Calculated properties

| Crystal | Space group | System | Method | Remark | me* [m0] | lab value |
|---|---|---|---|---|---|---|
| Sn2Si3C5 | Cm | - | DFT (PBE) | - | 0.30 | - |
| Li₂NbPO₆ | R3 | - | r2SCAN meta-GGA | - | 1.68 | - |
| MgZnHfSe₄ | C2/m | - | DFT-LDA | doubtful | 0.44 | - |
| BiIn₂GaSe₆ | R3 | - | BLYP | - | 0.25 | - |
| KScHf₂O₆ | Amm2 | - | DFT (PBEsol) | doubtful | 2.03 | - |
| SnO₂ | P6₂22 | - | PBEsol+D3(BJ) | - | 0.40 | SnO2 (P42/mnm): electron mass 0.3 m_e (density-of-states) |
| Al₅P₂As₂Sb | I-4m2 | - | PW91 | - | 0.37 | - |
| ScIn₂AlO₆ | R3 | +2% uniaxial strain along [0001] | DFT (PBEsol) | - | 0.32 | - |
| Rb₂CuSbCl₆ | Fm-3m | - | rSCAN | - | 0.37 | - |
| PbCl₂ | P4₂/mnm | - | WC | - | 0.58 | - |
| NaCrSe₂ | R-3m | -0.75% uniaxial strain along [1-100] | DFT (PBEsol) | doubtful | 0.37 | - |
| ordered In₀.₂₅Sc₀.₇₅N | Pmm2 | - | SCAN | doubtful | 0.77 | - |
| PbSc₂ZrO₆ | R32 | at 12 GPa | DFT (PBEsol) | - | 0.67 | - |
| InGaAl₂N₄ | P-42m | +0.8% uniaxial strain along [001] | DFT (PBEsol) | - | 0.21 | - |
| MgZnO2 | R-3m | +2.4% uniaxial strain along [0001], other dimensions held | r2SCAN meta-GGA | - | 0.28 | - |
| K2BiNbO6 | Fm-3m | at 2 GPa | DFT (PBE) | - | 0.25 | - |